DFT-r2SCAN run on NiWZr₂ (P4/mmm) finished: interband part of Im ε(ω) at a photon energy of 0.5 eV = 68, interband part of Im ε(ω) at a photon energy of 0.75 eV = 60, interband part of Im ε(ω) at a photon energy of 1 eV = 47, interband part of Im ε(ω) at a photon energy of 1.25 eV = 33, interband part of Im ε(ω) at a photon energy of 1.5 eV = 29, interband part of Im ε(ω) at a photon energy of 2 eV = 25